Calculated properties

* ferroelectric Pca2_1 ZrO2(001) film sandwiched between C-terminated TaC(111) electrodes under short-circuit conditions, 8 cation planes thick, rock-salt TaC strained to fit the film, abrupt single-domain model, polarization counted from cubic fluorite, at the interface that the polarization points toward: r²SCAN+rVV10 (remark: not checked against measurements; an electrode reconstructed; the film reconstructed here) interfacial O–C contact density (O in the film, C in the electrode) 5.0 per nm², shortest distance from a film oxygen atom to an electrode carbon atom 1.38 Å, average length of interfacial contacts between O atoms of the film and C atoms of the electrode 1.39 Å, interfacial Zr–C contact density (Zr in the film, C in the electrode) 17.5 per nm², shortest distance from a film zirconium atom to an electrode carbon atom 2.22 Å, average length of interfacial contacts between Zr atoms of the film and C atoms of the electrode 2.52 Å